r²SCAN run on Ag6HgF8 (space group R-3) finished: hole mass (in the ab plane) = 8.2 m_e, hole mass (along c) = 27 m_e
r²SCAN run on tetragonal ordered Hf0.5Ti0.5CuGe2 (space group P4mm) finished: interband ε2 (3 eV) = 18, interband ε2 (5 eV) = 11
r²SCAN run on Tl2U2O7 (space group Imma) finished: electrons per atom (filled shells, U 5f) = 2.5, band centre from the valence band top (filled shells, U 5f) = -1.96 eV, electrons per atom (filled shells, O 2p) = 4.5, band centre from the valence band top (filled shells, O 2p) = -2.27 eV
r²SCAN run on rhombohedral Na2CaPbF6 (space group R3) finished: electron density of states mass = 1.0 m_e, effective density of conduction states at 300 K = 2.5e+19 per cm³, distance to the next conduction band = 1.66 eV, hole mass = 8.7 m_e, hole density of states mass = 16 m_e, effective density of valence states at 300 K = 1.7e+21 per cm³